First-principles data

Crystal, Symmetry, Method, Result
YPtSi3, I4mm, DFT-r2SCAN, plasma frequency 5.01 eV; rms Fermi velocity 7.56 ×10⁵ m/s; resistivity times mean free path 15.9 ×10⁻¹⁶ Ω m²; lowest plasma frequency 3.59 eV; highest plasma frequency 5.58 eV; resistivity times mean free path along best axis 13.5 ×10⁻¹⁶ Ω m²
Ca3Cu2Zn2Si4, Immm, DFT-r2SCAN, plasma frequency 3.72 eV; rms Fermi velocity 5.74 ×10⁵ m/s; resistivity times mean free path 21.6 ×10⁻¹⁶ Ω m²; lowest plasma frequency 2.61 eV; highest plasma frequency 4.40 eV; resistivity times mean free path along best axis 16.6 ×10⁻¹⁶ Ω m²
Cu6AmO8Cl, Fm-3m, r2SCAN+U, plasma frequency 0.60 eV; rms Fermi velocity 1.21 ×10⁵ m/s; resistivity times mean free path 221 ×10⁻¹⁶ Ω m²; spin polarisation of current 100 %
Ba4PdAu, C2/c, r2SCAN+rVV10, plasma frequency 2.22 eV; rms Fermi velocity 3.33 ×10⁵ m/s; resistivity times mean free path 35.5 ×10⁻¹⁶ Ω m²; lowest plasma frequency 2.08 eV; highest plasma frequency 2.39 eV; resistivity times mean free path along best axis 31.5 ×10⁻¹⁶ Ω m²
Mg4Pt3, R-3m, DFT-r2SCAN, plasma frequency 5.11 eV; rms Fermi velocity 7.57 ×10⁵ m/s; resistivity times mean free path 15.2 ×10⁻¹⁶ Ω m²; lowest plasma frequency 4.36 eV; highest plasma frequency 5.45 eV; resistivity times mean free path along best axis 13.8 ×10⁻¹⁶ Ω m²
Sr5Ca2Sn3N2, Cmmm, DFT-r2SCAN, plasma frequency 1.58 eV; rms Fermi velocity 4.27 ×10⁵ m/s; resistivity times mean free path 91.3 ×10⁻¹⁶ Ω m²; lowest plasma frequency 0.65 eV; highest plasma frequency 2.00 eV; resistivity times mean free path along best axis 58.6 ×10⁻¹⁶ Ω m²
Sr2Au6GaSi, R-3m, DFT-r2SCAN, plasma frequency 4.58 eV; rms Fermi velocity 7.56 ×10⁵ m/s; resistivity times mean free path 18.6 ×10⁻¹⁶ Ω m²; lowest plasma frequency 3.69 eV; highest plasma frequency 4.96 eV; resistivity times mean free path along best axis 16.3 ×10⁻¹⁶ Ω m²
Sr2Ir4ZnGa3, P-4m2, DFT-r2SCAN, plasma frequency 3.26 eV; rms Fermi velocity 4.63 ×10⁵ m/s; resistivity times mean free path 23.8 ×10⁻¹⁶ Ω m²; lowest plasma frequency 2.18 eV; highest plasma frequency 3.69 eV; resistivity times mean free path along best axis 19.3 ×10⁻¹⁶ Ω m²
MnNi2Al5, I4/mmm, DFT-r2SCAN, plasma frequency 5.04 eV; rms Fermi velocity 7.49 ×10⁵ m/s; resistivity times mean free path 15.3 ×10⁻¹⁶ Ω m²; lowest plasma frequency 4.94 eV; highest plasma frequency 5.09 eV; resistivity times mean free path along best axis 14.2 ×10⁻¹⁶ Ω m²
Ca2Cu3Ga5, P-4m2, DFT-r2SCAN, plasma frequency 5.29 eV; rms Fermi velocity 7.91 ×10⁵ m/s; resistivity times mean free path 14.9 ×10⁻¹⁶ Ω m²; lowest plasma frequency 2.70 eV; highest plasma frequency 6.19 eV; resistivity times mean free path along best axis 11.1 ×10⁻¹⁶ Ω m²
La2PtSi3, Fmmm, DFT-r2SCAN, plasma frequency 2.76 eV; rms Fermi velocity 3.12 ×10⁵ m/s; resistivity times mean free path 22.4 ×10⁻¹⁶ Ω m²; lowest plasma frequency 2.56 eV; highest plasma frequency 2.96 eV; resistivity times mean free path along best axis 21.3 ×10⁻¹⁶ Ω m²
Sc6InSi2, Immm, DFT-r2SCAN, plasma frequency 1.59 eV; rms Fermi velocity 1.78 ×10⁵ m/s; resistivity times mean free path 39.3 ×10⁻¹⁶ Ω m²; lowest plasma frequency 1.42 eV; highest plasma frequency 1.88 eV; resistivity times mean free path along best axis 28.2 ×10⁻¹⁶ Ω m²